Simulation summary

## cubic perovskite barium lithium fluoride
DFT-HSE06 results
calculated band gap: 8.73 eV
experiment: band gap 9.8 eV

## LiBa2Fe2N3 [C2/c]
DFT-r2SCAN results
calculated band gap: 0.71 eV

## Li2LaCu [Cmcm, no. 63]
DFT-r2SCAN results
calculated band gap: 0.00 eV

## dizinc titanate (Zn2TiO4) [Cc, no. 9]
DFT-HSE06 results
calculated band gap: 3.54 eV
experiment: Zn2TiO4 (cubic inverse spinel, Fd-3m): optical gap 3.56 eV (direct Tauc plot, phase assigned within multiphase powder, diffuse reflectance Tauc plot)

## CsK2InP2 [Ibam, no. 72]
DFT-HSE06 results
calculated band gap: 1.40 eV

## CaSnS2 [P4/nmm, no. 129]
vdW-DF3-opt2 results
calculated band gap: 0.44 eV

## LiIrO3 [R3c, no. 161]
DFT-PBEsol results
calculated band gap: 0.00 eV

## diindium trisulfide (In2S3) [I4_1md, no. 109]
DFT-HSE06 results
calculated band gap: 2.88 eV
experiment: In2S3 (I41/amd): band gap 2.1 eV